## the gas-phase dissociative electron attachment e⁻ + FNO2 → FNO + O⁻
PBE0-D3(BJ)//ωB97X-D3(BJ) results
remark: not checked against measurements
thermochemical onset at 0 K: 1.76 eV